Calculated properties

Formula	Symmetry	Case	Functional	Average DOS within approximately ±0.2 eV of the Fermi level [states/eV per atom]	avg. Fermi velocity vF [10⁵ m/s]
LiAl3	Cmmm	on the lattice of ZnAl3	SCAN+rVV10	0.367	11.14